When the etch step (*N)2(*NH)SiF + HF(g) + H2O(g) → (*N)2SiF2···*NH2 + H2O(g) (HF adding across the Si-N back bond (to *NH), with H2O as the proton's relay; biaxially strained by +4%) on β-Si3N4(0001) with surface group densities of 6.0 nm⁻² for NH2 and 6.0 nm⁻² for NH (simulation box with 1.62 nm² in-plane area) is calculated with r2SCAN+rVV10 (remark: the saddle covers only part of the step), the Si-F distance at the transition state (a bond that the reaction forms) is 3.44 Å, the O-H distance at the transition state (a bond that the reaction forms) is 1.17 Å, the N-H distance at the transition state (a bond that the reaction forms) is 1.11 Å, the F-H distance at the transition state (a bond that the reaction breaks) is 1.19 Å, the O-H distance at the transition state (a bond that the reaction breaks) is 1.57 Å and the lower bound on the transition state's imaginary frequency is 239 cm-1. When the etch step (*Si)SiF3 → *SiF + SiF2(g) (SiF2 leaving; once the site has reacted with 2 HF) on Si(100)-(2×1) slab fully H-capped at the dimers, one H per dimer atom (periodic surface cell, 1.18 nm² in area) is calculated with r2SCAN+rVV10, the Si-F distance at the transition state (a bond that the reaction forms) is 1.92 Å, the Si-F distance at the transition state (a bond that the reaction breaks) is 1.84 Å, the Si-Si distance at the transition state (a bond that the reaction breaks) is 2.61 Å and the lower bound on the transition state's imaginary frequency is 197 cm-1. We ran r2SCAN+rVV10 on the etch step (*O)3SiF + CHF3(g) → (*O)2SiF2 + *OCHF2 (CHF3 breaking the Si-O back bond) on (101) surface of α-cristobalite SiO2 with a single-silanol density of 4.9 nm⁻² (simulation box with 1.63 nm² in-plane area) and found that its Si-F distance at the transition state (a bond that the reaction forms) is 1.68 Å, its O-C distance at the transition state (a bond that the reaction forms) is 2.43 Å, its F-C distance at the transition state (a bond that the reaction breaks) is 2.32 Å and its Si-O distance at the transition state (a bond that the reaction breaks) is 1.74 Å.